aluminum oxide (Al2O3) (space group R-3c), cleavage along the (10-11) plane, rhombohedral, corundum-structured; r2SCAN meta-GGA (remark: this method missed its lab check; leaves out plastic flow and lattice trapping); Griffith critical stress intensity factor K_Ic 1.48 MPa m^0.5
hafnium disilicide (HfSi2) (space group Cmcm), cleavage along the (010) plane, C49 structure, axes c < a < b; r2SCAN meta-GGA (remark: this method missed its lab check; leaves out plastic flow and lattice trapping); minimum Griffith mode-I fracture toughness over crack-front directions 0.84 MPa m^0.5; ideally brittle (Griffith) mode I toughness, maximised over crack front orientation 0.85 MPa m^0.5
IrAl (space group Pm-3m), cleavage along the (110) plane; r2SCAN meta-GGA (remark: this method missed its lab check; leaves out plastic flow and lattice trapping); minimum Griffith mode-I fracture toughness over crack-front directions 1.16 MPa m^0.5; ideally brittle (Griffith) mode I toughness, maximised over crack front orientation 1.20 MPa m^0.5
hafnium nitride (HfN) (space group Fm-3m), cleavage along the (110) plane; r2SCAN meta-GGA (remark: this method missed its lab check; r2SCAN probably overstates the clean faces' magnetism; leaves out plastic flow and lattice trapping); minimum Griffith mode-I fracture toughness over crack-front directions 1.42 MPa m^0.5; ideally brittle (Griffith) mode I toughness, maximised over crack front orientation 1.51 MPa m^0.5
FeAl (space group Pm-3m), cleavage on the (110) plane; r2SCAN meta-GGA (remark: this method missed its lab check; a lower, probably false magnetic state was set aside; leaves out plastic flow and lattice trapping); minimum Griffith mode-I fracture toughness over crack-front directions 1.19 MPa m^0.5; ideally brittle (Griffith) mode I toughness, maximised over crack front orientation 1.30 MPa m^0.5
ruthenium (Ru) (space group Fm-3m), cleavage along the (110) plane; r2SCAN meta-GGA (remark: this method missed its lab check; leaves out plastic flow and lattice trapping); minimum Griffith mode-I fracture toughness over crack-front directions 1.70 MPa m^0.5; ideally brittle (Griffith) mode I toughness, maximised over crack front orientation 1.84 MPa m^0.5
MgAl2O4 (space group Fd-3m), cleavage on the (311) plane, spinel structure; r2SCAN meta-GGA (remark: this method missed its lab check; may depend on the slab's thickness; leaves out plastic flow and lattice trapping); minimum Griffith mode-I fracture toughness over crack-front directions 1.08 MPa m^0.5; ideally brittle (Griffith) mode I toughness, maximised over crack front orientation 1.13 MPa m^0.5